r²SCAN on HSE06 geometries gives Y on Al's site next to a vacancy of Al in wurtzite AlN (P63mc) (charge -1, spin 1, about Cs symmetry, nucleus: N with 2 Al at 1.78 to 1.79 Å and 1 Y at 2.10 Å, 3.16 Å from the atom with the most spin) (remark: the sign means little, as η is near 1) a ¹⁴N nuclear quadrupole coupling constant of 2.64 MHz.